La2PtPd, (11-20) film, about 8 Å thick ({110} on the underlying cubic axes); SOGGA; vacuum work function: 3.28 eV
ZrSnS4, sheet; PBEsol; electron affinity χ: 5.30 eV
Ta4Ti3VFe4 (P2/m); r2SCAN (remark: doubtful); average bond length from V to its 6 closest atoms: 2.501 Å; average bond length from Ti to its 6 closest atoms: 2.529 Å
Pd2Te3 (R-3), (11-20)-oriented surface, 10.6 Å thick; HSE06; theoretical bandgap energy: 0.00 eV
CuNO3 (R-3c), P substituting for N, 1 in 8; PBEsol; ΔE_sub: -4.57 eV
ScSb (scandium antimonide) (P63/mmc), (11-20)-oriented surface, 4.1 Å thick; HSE06 (remark: doubtful: this k-mesh is coarse for a metal); VBM depth below vacuum: 6.05 eV
Cd4SSe3 (Pm), neutral v_{Se} (site 2 of 6), simulation box of 32 atoms; HSE06; theoretical largest energy gap near the Fermi level: 1.829 eV; theoretical electronic gap between occupied and empty levels: 1.829 eV
Ru2O5 (C2/m), (1 0 0)-oriented surface, 7.7 Å thick; LDA (remark: doubtful: it includes the strain energy of another functional's geometry); surface energy γ: 0.92 J m-2
IrPtNi2Al4 (I4mm), (1 0 0)-oriented surface, 10.1 Å thick; MACE-MPA-0 (machine-learned potential); surface energy γ: 1.46 J m-2
Ga3Al2As5 (I-4m2), (1 0 0)-oriented surface, 4.0 Å thick; TM; VBM depth below vacuum: 5.46 eV
Y2Ni2Sn (Immm), (0 1 0)-oriented surface, 11.1 Å thick; HSE12; electronic density of states near the Fermi level (within about 0.2 eV): 0.422 states/eV per atom
Sn3Ge3Si2 (Pm), Al substituting for Sn (next to 3 Ge and 1 Sn), 1 in 12; LDA; electronic density of states near the Fermi level (within about 0.4 eV): 0.145 states/eV per atom
MoVS3Te (P-6m2), neutral S vacancy (site 3 of 3), 36-atom cell; r²SCAN+D3(BJ); electronic density of states near the Fermi level (within about 0.4 eV): 0.320 states/eV per atom; near-EF spin polarization: -9.73 %; net magnetic moment of the simulation cell (spin only): 7.671 Bohr magnetons; max. atomic spin moment ms: 1.517 Bohr magnetons
TlFeF6 (R-3), neutral Li_{i}, simulation box of 32 atoms; TASK; net magnetic moment of the simulation cell (spin only): 19 Bohr magnetons; max. atomic spin moment ms: 4.301 Bohr magnetons
Sc4HfNi5 (P4/mmm); PBEsol; softest optical mode frequency at q = 0 (negative if unstable): 50.41 1/cm
Co (cobalt), (0001) film, thickness: approx. 10 Å; PBEsol+SOC; theoretical bandgap energy: 0.00 eV
PtTe (R-3m), Cl substituting for Te, 1 in 14; HSE06+D3(BJ); ΔE_sub: 0.73 eV
Sr2MgAu4Ge3 (P-4m2), neutral O_{i}, simulation box of 30 atoms; N12; electronic density of states near the Fermi level (within about 0.4 eV): 0.386 states/eV per atom
Ba2Au4AlGe3 (P-4m2), neutral Al-on-Au antisite (site 3 of 3), 30-atom cell; PBEsol; electronic density of states near the Fermi level (within about 0.4 eV): 0.442 states/eV per atom
Co2Al5 (P63/mmc); r2SCAN; electronic density of states near the Fermi level (within about 0.4 eV): 0.256 states/eV per atom
UV2O6 (P-31m), (11-20)-oriented surface, 4.9 Å thick; PBEsol; ⟨dNN⟩: 1.859 Å; extent of the slab's atomic coordinates along the surface normal: 3.727 Å; shortest interatomic contact: 1.765 Å
Y6NiSiGe (P-6); r2SCAN; ΔHf: -0.51 eV/atom
Be3CuSe2Te2 (C2); MGGAC; electronic density of states near the Fermi level (within about 0.4 eV): 0.481 states/eV per atom
C3NH5Br (P-1); HISS; theoretical minimum direct energy gap: 5.424 eV; harmonic mean of the directional hole effective masses: 2.304 m_e
α-PbO2-type germania (Pbcn); DD-r²SCANH; theoretical bandgap energy: 4.90 eV; vs experimental value: GeO2 (rutile, P42/mnm): band gap = 4.68 eV
CaCo2SiGe (I4mm), Sn_{Si}, 1/5 substitution; r2SCAN; ΔE_sub: 1.46 eV
NbWS2Te2 (Cm), sheet, 2-layer; rVV10; energy of cleavage: 0.53 J m-2
VNi2Ru2Si3 (P-4m2); r2SCAN; electronic density of states near the Fermi level (within about 0.4 eV): 0.576 states/eV per atom
Nb2NiAl3 (P63/mmc), (10-10)-oriented surface, 4.4 Å thick; r2SCAN; electronic density of states near the Fermi level (within about 0.2 eV): 0.763 states/eV per atom
CsRbAg2ZrTe4 (P2), neutral Ag_{Zr}, 36-atom cell, chemical potentials of the pure elements; HSE06 (remark: doubtful: it includes the strain energy of another functional's geometry); ΔEf: 5.27 eV
Zr2RuPd (P4/mmm), (1 1 0)-oriented surface, 4.6 Å thick; HSE06; vacuum work function: 3.69 eV
In3Ga3AsSb5 (Cm); r2SCAN; a-axis lattice constant: 14.77 Å; lattice parameter b: 4.437 Å; lattice constant c: 12.55 Å